DFT results

Compound & System & Theory & Remark & Nearest surface Mo distance from adsorbate H [angstrom] & Longest intra-adsorbate C-Si bond length [angstrom] & Si–H bond distance in the adsorbate [angstrom] \\
\hline
SiH(CH$_3$)$_3$ on Mo(110) with 5.3 preadsorbed Br atoms per nm² & supercell area of 1.12 nm² & rev-vdW-DF2 & the layer rearranges into a higher form than its reference, and a lower one may exist & 2.02 & 1.88 & 1.56 \\